PBEsol gives the band of the antisymmetric deformation of CH3 bonded to Ga (4 modes per cell) at the reacting site after the step O-H* + GaMe3 → O-GaMe2* + CH4 on α-cristobalite SiO2(101) with 4.9 single silanols per nm² (1.6 nm² cell) (remark: not checked against measurements; the product may have lower forms) an IR band intensity per simulation cell (electric field along the surface normal) of 4.7 km/mol. rev-vdW-DF2 gives the band of the bend of SiH bonded to three Si (2 modes per cell) at the reacting site before the step Si-H* + Si(nPr)(OMe)3 → Si-Si(nPr)(OMe)2* + MeOH on Si(100)-(2×1), with one H on each dimer atom (1.2 nm² cell) (remark: not checked against measurements) an IR band intensity per simulation cell (electric field along the surface normal) of 0.2 km/mol. PBEsol gives the band of the symmetric N-H stretch of NH2 bonded to Si (one mode per cell) at the reacting site before the step N-HfCl3* + NH3 → N-HfCl2(NH2)* + HCl (earlier: HfCl4 binds at N-H and loses Cl as HCl) on β-Si3N4(0001) functionalized with NH2 at 6.0/nm² and NH at 6.0/nm² (1.5 nm² per periodic cell) (remark: not checked against measurements) an IR band intensity per simulation cell (electric field along the surface normal) of 4.2 km/mol.